- tetragonal Cu4Sc3Y in P4/mmm, neutral Va_Sc defect (site 3 of 3), cell size N_atoms = 32: r2SCAN meta-GGA density of electronic states g(E) within roughly 0.4 eV on either side of the Fermi level 0.754 states/eV per atom
- trigonal Al3Pt2 in P-3m1, Zn_Pt defect, substitution level 1/18: HSE06 hybrid DFT density of electronic states g(E) within roughly 0.4 eV on either side of the Fermi level 0.145 states/eV per atom
- monoclinic Al4W in Cm, Ta_W defect (10-fold site), substitution level 1/6: r2SCAN meta-GGA density of electronic states g(E) within roughly 0.4 eV on either side of the Fermi level 0.296 states/eV per atom
- monoclinic CoMo5Nb6 in C2/m, neutral Va_Mo defect (site 2 of 3), cell size N_atoms = 24: HSE06 hybrid DFT density of electronic states g(E) within roughly 0.4 eV on either side of the Fermi level 0.556 states/eV per atom
- tetragonal Al2Ti in I4_1/amd, Mn_Al defect (next to 8 Al and 4 Ti), substitution level 1/16: r2SCAN meta-GGA density of electronic states g(E) within roughly 0.4 eV on either side of the Fermi level 0.470 states/eV per atom, spin polarization near the Fermi level -6.37 %, net magnetic moment of the simulation cell (spin only) 3.027 Bohr magnetons, maximum local spin moment 3.477 Bohr magnetons
- monoclinic ordered W0.25Mo0.75 in P2/m: r²SCAN+SOC density of electronic states g(E) within roughly 0.4 eV on either side of the Fermi level 0.564 states/eV per atom
- orthorhombic Cu2NiO4 in Fddd: BLYP density of electronic states g(E) within roughly 0.4 eV on either side of the Fermi level 0.521 states/eV per atom, spin polarization near the Fermi level -33.36 %, maximum local spin moment 1.447 Bohr magnetons
- tetragonal Ta3Ti5N4 in P4mm, W_Ti defect (site 1 of 5), substitution level 1/20: DFT (PBEsol) density of electronic states g(E) within roughly 0.4 eV on either side of the Fermi level 0.714 states/eV per atom
- rhombohedral CoLa2Si in R3m, neutral Si_i defect, cell size N_atoms = 28: v2-sregTM density of electronic states g(E) within roughly 0.4 eV on either side of the Fermi level 1.135 states/eV per atom
- cubic nickel disilicide in Fm-3m, Cr_Ni defect, substitution level 1/16: rMS-RPBEl (remark: doubtful) density of electronic states g(E) within roughly 0.4 eV on either side of the Fermi level 0.288 states/eV per atom
- Lu3TlC in Pm-3m, La substituting for Lu, 1 in 24: r²SCAN+SOC density of electronic states g(E) within roughly 0.4 eV on either side of the Fermi level 0.181 states/eV per atom
- Sc4Ru3Ga in R-3m, neutral Ru vacancy (8-fold site), 32-atom cell: r2SCAN meta-GGA density of electronic states g(E) within roughly 0.4 eV on either side of the Fermi level 0.508 states/eV per atom